DFT results

orthorhombic Ag2TeS2Se (010) (Cmc21), 12.6 Å thick film; DFT (r2SCAN); E_vac − E_CBM 4.4 eV
tin selenide SnSe2, two-dimensional (2D) nanosheet; DFT (LDA); E_vac − E_CBM 5.4 eV
rhombohedral cadmium tin selenide CdSn3Se4 (10-10) (R-3m), 6.0 Å thick film; WC; E_vac − E_CBM 4.7 eV
Cs2TiF6 (Fm-3m), (110) surface, 9.5 Å film; DFT-PBEsol; E_vac − E_CBM 3.4 eV
orthorhombic Ca2CdSbBi (100) (Cmc21), 9.3 Å thick film; N12; E_vac − E_CBM 3.2 eV
rhombohedral CdInPS (11-20) (R3m), 8.3 Å thick film; hybrid DFT (HSE06); E_vac − E_CBM 3.8 eV
tetragonal cesium silver bismuth chloride Cs2AgBiCl6 (100) (I4/m), 3.8 Å thick film; DFT (r2SCAN); E_vac − E_CBM 5.3 eV
TaWReS6 (Cm), sheet, 1 layer; r2SCAN+D3(BJ); E_vac − E_CBM 4.5 eV
orthorhombic calcium platinum arsenide CaPtAs (110) (Pmc21), 3.9 Å thick film; HISS; E_vac − E_CBM 2.0 eV
Pb5Se2Te3 (I4/mmm), (100) surface, 4.5 Å film; DFT (LDA); E_vac − E_CBM 3.9 eV
cubic diamond (C), (111) surface, H-passivated thin film, t = 10.3 Å; DFT (r2SCAN); E_vac − E_CBM 0.4 eV
monoclinic In2Ga3N3As2 (010) (Cm), 7.2 Å thick film; DFT-PBEsol; E_vac − E_CBM 4.3 eV
cubic CsNa2Bi intermetallic (Fm-3m), (110) surface, 11.5 Å thick film; r2SCAN+D3(BJ); E_vac − E_CBM 1.9 eV
MgCuInTe3 (Cm), (010) surface, 8.9 Å film; MS0; E_vac − E_CBM 3.6 eV
monoclinic KTiPSe5 (001) (C2/m), 13.1 Å thick film; hybrid DFT (HSE06); E_vac − E_CBM 4.2 eV
baddeleyite (ZrO2), (110) surface, 10.9 Å thick film; HISS; E_vac − E_CBM 1.4 eV [lab value: ZrO2 (phase not stated): electron affinity 2.07 eV]